Task: estimate the r2SCAN meta-GGA result for Ge on Ti's site in anatase TiO2 [I41/amd] (remark: this charge state isn't settled).
Answer: Ge–O nearest-neighbour bond length for charge +2 1.80 Å and Ge off-site displacement, q = +2 0.23 Å